rhombohedral Hf4Mo (space group #166) / PBEsol+DMFT / calculated energy band gap 0.00 eV
rhombohedral ordered AlP0.8Sb0.2 (space group #160), -0.75% axial strain in the [0001] direction / DFT (PBEsol) / calculated energy band gap 0.00 eV
cubic Cd3SbI3 (space group #221) / hybrid DFT (HSE06) / calculated energy band gap 0.00 eV
trigonal W3S2Se4 (space group #156), +1.5% axial strain in the [11-20] direction / r2SCAN+D3(BJ) / calculated energy band gap 0.61 eV
NaAlGeSe4 (space group I-4) / DFT (PBEsol) / calculated energy band gap 1.82 eV
trigonal In4Ga2P3As3 (space group #156) / PBEsol+D3(BJ) / calculated energy band gap 0.00 eV
In2Al2NP3 (space group Pmm2) / DFT (r2SCAN) / calculated energy band gap 0.50 eV
monoclinic Cs2Cu2Cd2Se3S (space group #8) / M06-SX / calculated energy band gap 3.04 eV
tetragonal Ni5PbSi (space group #123), fixed Ni5GeSi cell / WC / calculated energy band gap 0.00 eV
orthorhombic HfCrNi6 (space group #25), fixed TaCrNi6 cell / hybrid DFT (HSE06) / calculated energy band gap 0.00 eV
gamma-WO3, (010)-plane biaxial strain: +1.5% / vdW-DF3-opt1 / calculated energy band gap 1.27 eV; vs experiment: unstrained WO3 (P21/c): band gap 2.6 eV (bulk)
Cu2VCl6 (space group R3) / vdW-DF2 / calculated energy band gap 0.00 eV